Simulation summary

compound, space group, method, remark, electron effective mass [m_e]
CrP2, P63/mmc, optB88-vdW+U, doubtful: the gap is so narrow that the bands may be inverted, 0.64
Bi3O4Br, "P4/mmm, no. 123", r2SCAN meta-GGA, -, 0.28
Ba2SrS3, "Immm, no. 71", HSE06 hybrid DFT, doubtful, 0.42
Na2BeGeS4, I-4, r2SCAN meta-GGA, -, 2.21
LiScTe2, "R-3m, no. 166", r2SCAN meta-GGA, -, 0.54
Ca6SeTe5, "C2/m, no. 12", DFT (PBEsol), doubtful, 0.35
Ba4Tl3InBi4, "Cm, no. 8", r2SCAN+D4, doubtful, 0.27
CsMg2Cd2As3, "Pmmm, no. 47", PBEsol+D3(BJ), doubtful, 0.09
ScSb3S6, R-3, r2SCAN meta-GGA, -, 0.89
Al2WO6, "P-31m, no. 162", SCAN, -, 1.70
SrAsH, "P21/m, no. 11", MGGAC, -, 0.43
YScV2O8, "I-4m2, no. 119", SG4, -, 1.10
ordered Mg0.5Cd0.25Zn0.25Se, "Cm, no. 8", DFT (PBEsol), -, 0.13
ordered Zn0.5Cd0.5AlGaO4, "C2/m, no. 12", EV93, -, 0.30
ordered CsBaAs0.5Sb0.5, "P4mm, no. 99", DFT-LDA, doubtful, 0.27
Fr3CsAt4, Im-3m, HSE06 hybrid DFT, -, 0.22
KRhS2, "P-3m1, no. 164", AM05, -, 0.44
BaCu2GeSe4, "I222, no. 23", r2SCAN+rVV10, doubtful: the gap is so narrow that the bands may be inverted, 0.35
ordered Mg0.25Cd0.25Zn0.5S, "P-42m, no. 111", HLE17, -, 0.26
Cu2CaGeTe4, I-42m, r2SCAN meta-GGA, -, 0.52
CaMg2ZnBi2N6, "P1, no. 1", r2SCAN+D3(BJ)-ATM, -, 0.14
ordered PtBr2.5Cl0.5I, "Cm, no. 8", rVV10, -, 0.54
MgCdZn4O6, "P3m1, no. 156", r2SCAN+D3(BJ), -, 0.23
SrTiV2O8, P-3m1, r2SCAN meta-GGA, -, 1.09
Rb3LuBr4Cl2, "P-1, no. 2", HISS, -, 0.40
Rb2CrH5, P4/mmm, r2SCAN+rVV10, not the ground state; doubtful, 0.76
SrRuZnH6, "R3m, no. 160", r2SCAN+D3(BJ)+SOC, doubtful, 0.85
K2AgIrH6, "P-3m1, no. 164", rev-vdW-DF2, -, 0.67
ordered PtS1.75Te0.25, "R3m, no. 160", r2SCAN meta-GGA, -, 0.37
KScIn2Br6, "R3, no. 146", HSE06 hybrid DFT, doubtful, 2.43
LiLuC, "F-43m, no. 216", HSE06 hybrid DFT, -, 0.77
Sn3PbO6, "R3, no. 146", DFT (PBEsol), -, 2.39